cubic AuSnSb (#198), NSP calculation / r²SCAN+rVV10 / bulk modulus B0 84 GPa
monoclinic Ti₃Se₃S (#8) / r²SCAN+rVV10 / bulk modulus B0 74 GPa